Computed values

ωB97X-D3(BJ) run on gaseous Pd(NH2)(acac), name: (acetylacetonato)(amido)palladium finished: net atomic charge of palladium in the Hirshfeld scheme = 0.62 e, Hirshfeld partial charge on the amido ligand = -0.26 e, net Hirshfeld charge on the acetylacetonato ligand = -0.37 e